r²SCAN predicts that Mg3HfRh4 (R-3m) has a resistivity times mean free path along worst axis of 12.9 ×10⁻¹⁶ Ω m². r²SCAN gives the bismuth indium sulfide Bi2InS4 (Pbam) a resistivity times mean free path along worst axis of 38.5 ×10⁻¹⁶ Ω m². r²SCAN predicts that the yttrium silver sulfide Y7AgS5 (Cmcm) has a resistivity times mean free path along worst axis of 32.3 ×10⁻¹⁶ Ω m². r²SCAN predicts that the Sc-Zr-Fe compound ScZr3Fe8 (R3m) has a resistivity times mean free path along worst axis of 17.4 ×10⁻¹⁶ Ω m² and a spin polarisation of current of 17 %. r²SCAN predicts that the Sr-Au-In compound Sr2Au3In (Fmmm) has a resistivity times mean free path along worst axis of 22.3 ×10⁻¹⁶ Ω m². r²SCAN predicts that Ti6SiTe2 (P-62m) has a resistivity times mean free path along worst axis of 50.0 ×10⁻¹⁶ Ω m² and a spin polarisation of current of -4 %. r²SCAN gives the Pt-Sn compound Pt5Sn2 (P4/mmm) a resistivity times mean free path along worst axis of 34.0 ×10⁻¹⁶ Ω m². r²SCAN predicts that the Sr-Y-In compound SrY3In4 (P4/mmm) has a resistivity times mean free path along worst axis of 20.9 ×10⁻¹⁶ Ω m².